DFT results

HfPtSi (space group P63mc) / PBEsol / bulk modulus 177 GPa